Computed values

Within r2SCAN+rVV10, Li2BC (space group P-6m2) is found to have an integrated solar absorptance A_sol of an optically flat surface of 44 %, a negative of the ratio of the real to the imaginary part of the permittivity at 633 nm of 0.55 and a reflectance (633 nm) of 47 %.
Within r2SCAN, SrPb3 (space group Pm-3m) is found to have an integrated solar absorptance A_sol of an optically flat surface of 18 %, a negative of the ratio of the real to the imaginary part of the permittivity at 555 nm of 1.81, a reflectance (555 nm) of 82 %, a light transmittance τv of a layer of thickness 10 nm under daylight illumination of 23 %, an absolute reflectance anisotropy between polarizations at 555 nm of 0 points and a median-to-maximum ratio of the plasma frequencies along the three principal axes of 0.97.
Within r2SCAN, HfRe (space group Pm-3m) is found to have an integrated solar absorptance A_sol of an optically flat surface of 36 %, a negative of the ratio of the real to the imaginary part of the permittivity at 800 nm of 2.12, a reflectance (800 nm) of 81 % and a light transmittance τv of a layer of thickness 10 nm under daylight illumination of 46 %.
Pt5TlAs (space group P4/mmm) was studied in r2SCAN, where its integrated solar absorptance A_sol of an optically flat surface equals 38 %, its negative of the ratio of the real to the imaginary part of the permittivity at 633 nm equals 0.06, its reflectance (633 nm) equals 63 % and its light transmittance τv of a layer of thickness 10 nm under daylight illumination equals 14 %.
Li2Hg (space group P6/mmm) was studied in r2SCAN, where its integrated solar absorptance A_sol of an optically flat surface equals 16 %, its negative of the ratio of the real to the imaginary part of the permittivity at 555 nm equals 3.22, its reflectance (555 nm) equals 86 %, its light transmittance τv of a layer of thickness 10 nm under daylight illumination equals 40 %, its absolute reflectance anisotropy between polarizations at 555 nm equals 4 points and its median-to-maximum ratio of the plasma frequencies along the three principal axes equals 0.83.
Within r2SCAN, GeNbS4 (space group Pm) is found to have an integrated solar absorptance A_sol of an optically flat surface of 73 %, a light transmittance τv of a layer of thickness 200 nm under daylight illumination of 10 %, a median-to-maximum ratio of the plasma frequencies along the three principal axes of 0.93, a reflectance (555 nm) of 15 %, a negative of the ratio of the real to the imaginary part of the permittivity at 555 nm of 0.00 and an absolute reflectance anisotropy between polarizations at 555 nm of 11 points.
Within r2SCAN, orthorhombic BaNi2P4 is found to have an integrated solar absorptance A_sol of an optically flat surface of 55 %, a negative of the ratio of the real to the imaginary part of the permittivity at 800 nm of 0.00, a reflectance (800 nm) of 43 %, a light transmittance τv of a layer of thickness 10 nm under daylight illumination of 36 % and an absolute reflectance anisotropy between polarizations at 800 nm of 14 points.
Within r2SCAN+rVV10, CdSb7As (space group P3m1) is found to have an integrated solar absorptance A_sol of an optically flat surface of 24 %, a negative of the ratio of the real to the imaginary part of the permittivity at 633 nm of 0.44, a reflectance (633 nm) of 72 %, a light transmittance τv of a layer of thickness 10 nm under daylight illumination of 11 %, an absolute reflectance anisotropy between polarizations at 633 nm of 11 points and a mean imaginary relative permittivity ε″ due to interband transitions in the 800–2500 nm range of 95.9.
Within r2SCAN+rVV10, AcTe3 (space group Cmcm) is found to have an integrated solar absorptance A_sol of an optically flat surface of 42 %, a negative of the ratio of the real to the imaginary part of the permittivity at 633 nm of 1.59 and a reflectance (633 nm) of 66 %.
L10 TiGa was studied in r2SCAN, where its integrated solar absorptance A_sol of an optically flat surface equals 47 %, its negative of the ratio of the real to the imaginary part of the permittivity at 555 nm equals 0.00, its reflectance (555 nm) equals 47 %, its light transmittance τv of a layer of thickness 10 nm under daylight illumination equals 27 %, its absolute reflectance anisotropy between polarizations at 555 nm equals 0 points and its median-to-maximum ratio of the plasma frequencies along the three principal axes equals 1.
CaZn3Ga2 (space group P6/mmm) was studied in r2SCAN, where its integrated solar absorptance A_sol of an optically flat surface equals 28 %, its negative of the ratio of the real to the imaginary part of the permittivity at 633 nm equals 0.58, its reflectance (633 nm) equals 73 % and its light transmittance τv of a layer of thickness 10 nm under daylight illumination equals 15 %.
TlPm2I2 (space group R-3m) was studied in r2SCAN, where its integrated solar absorptance A_sol of an optically flat surface equals 63 %, its negative of the ratio of the real to the imaginary part of the permittivity at 633 nm equals 0.00, its reflectance (633 nm) equals 29 %, its absolute reflectance anisotropy between polarizations at 633 nm equals 19 points and its median-to-maximum ratio of the plasma frequencies along the three principal axes equals 1.
Pd3Ga2Al3Si (space group Imm2) was studied in r2SCAN, where its integrated solar absorptance A_sol of an optically flat surface equals 22 %, its negative of the ratio of the real to the imaginary part of the permittivity at 532 nm equals 1.03, its reflectance (532 nm) equals 58 %, its light transmittance τv of a layer of thickness 10 nm under daylight illumination equals 59 % and its absolute reflectance anisotropy between polarizations at 532 nm equals 8 points.
Within r2SCAN+rVV10, ZrGa2 (space group Cmmm) is found to have an integrated solar absorptance A_sol of an optically flat surface of 43 %, a negative of the ratio of the real to the imaginary part of the permittivity at 555 nm of 0.00, a reflectance (555 nm) of 53 %, a light transmittance τv of a layer of thickness 10 nm under daylight illumination of 19 %, an absolute reflectance anisotropy between polarizations at 555 nm of 5 points and a median-to-maximum ratio of the plasma frequencies along the three principal axes of 0.99.
Within r2SCAN, Pd4ZnAl3 (space group R3) is found to have an integrated solar absorptance A_sol of an optically flat surface of 37 %, a negative of the ratio of the real to the imaginary part of the permittivity at 633 nm of 0.32, a reflectance (633 nm) of 57 %, a light transmittance τv of a layer of thickness 10 nm under daylight illumination of 35 % and an absolute reflectance anisotropy between polarizations at 633 nm of 1 points.
Within r2SCAN, MgRh4Ir4 (space group I4/mmm) is found to have an integrated solar absorptance A_sol of an optically flat surface of 23 %, a negative of the ratio of the real to the imaginary part of the permittivity at 633 nm of 0.66, a reflectance (633 nm) of 75 %, a light transmittance τv of a layer of thickness 10 nm under daylight illumination of 11 %, an absolute reflectance anisotropy between polarizations at 633 nm of 5 points and a median-to-maximum ratio of the plasma frequencies along the three principal axes of 0.75.
Within r2SCAN, LiZrCu4 (space group F-43m) is found to have an integrated solar absorptance A_sol of an optically flat surface of 35 %, a negative of the ratio of the real to the imaginary part of the permittivity at 633 nm of 0.74, a reflectance (633 nm) of 66 %, a light transmittance τv of a layer of thickness 10 nm under daylight illumination of 34 %, an absolute reflectance anisotropy between polarizations at 633 nm of 0 points and a mean imaginary relative permittivity ε″ due to interband transitions in the 800–2500 nm range of 55.0.
Within r2SCAN+rVV10, PbZrCl2 (space group P-3m1) is found to have an integrated solar absorptance A_sol of an optically flat surface of 52 %, a negative of the ratio of the real to the imaginary part of the permittivity at 1550 nm of 0.00, a reflectance (1550 nm) of 40 % and an absolute reflectance anisotropy between polarizations at 1550 nm of 22 points.
NaCa2Mg5Pd2 (space group P4/mbm) was studied in r2SCAN, where its integrated solar absorptance A_sol of an optically flat surface equals 20 %, its negative of the ratio of the real to the imaginary part of the permittivity at 633 nm equals 2.36, its reflectance (633 nm) equals 82 %, its light transmittance τv of a layer of thickness 10 nm under daylight illumination equals 51 %, its absolute reflectance anisotropy between polarizations at 633 nm equals 2 points and its median-to-maximum ratio of the plasma frequencies along the three principal axes equals 0.97.
LiRhIn2 (space group Fm-3m) was studied in r2SCAN, where its integrated solar absorptance A_sol of an optically flat surface equals 34 %, its negative of the ratio of the real to the imaginary part of the permittivity at 633 nm equals 0.05, its reflectance (633 nm) equals 41 %, its light transmittance τv of a layer of thickness 10 nm under daylight illumination equals 40 %, its absolute reflectance anisotropy between polarizations at 633 nm equals 0 points and its median-to-maximum ratio of the plasma frequencies along the three principal axes equals 1.
SrIn6 (space group P4/nbm) was studied in r2SCAN, where its integrated solar absorptance A_sol of an optically flat surface equals 32 %, its negative of the ratio of the real to the imaginary part of the permittivity at 633 nm equals 0.27, its reflectance (633 nm) equals 68 %, its light transmittance τv of a layer of thickness 10 nm under daylight illumination equals 13 %, its absolute reflectance anisotropy between polarizations at 633 nm equals 7 points and its median-to-maximum ratio of the plasma frequencies along the three principal axes equals 1.
BaAl2Si2 (space group I4/mmm) was studied in r2SCAN, where its integrated solar absorptance A_sol of an optically flat surface equals 57 %, its negative of the ratio of the real to the imaginary part of the permittivity at 555 nm equals 0.00, its reflectance (555 nm) equals 47 %, its light transmittance τv of a layer of thickness 10 nm under daylight illumination equals 25 %, its absolute reflectance anisotropy between polarizations at 555 nm equals 4 points and its median-to-maximum ratio of the plasma frequencies along the three principal axes equals 1.
Pd5HgIn4 (space group P4/mmm) was studied in r2SCAN, where its integrated solar absorptance A_sol of an optically flat surface equals 29 %, its negative of the ratio of the real to the imaginary part of the permittivity at 800 nm equals 4.26, its reflectance (800 nm) equals 90 % and its light transmittance τv of a layer of thickness 10 nm under daylight illumination equals 50 %.
Within r2SCAN+rVV10, BaTl4As2 (space group Cmmm) is found to have an integrated solar absorptance A_sol of an optically flat surface of 44 %, a negative of the ratio of the real to the imaginary part of the permittivity at 1550 nm of 0.26, a reflectance (1550 nm) of 69 %, a light transmittance τv of a layer of thickness 10 nm under daylight illumination of 22 %, an absolute reflectance anisotropy between polarizations at 1550 nm of 18 points and a median-to-maximum ratio of the plasma frequencies along the three principal axes of 0.96.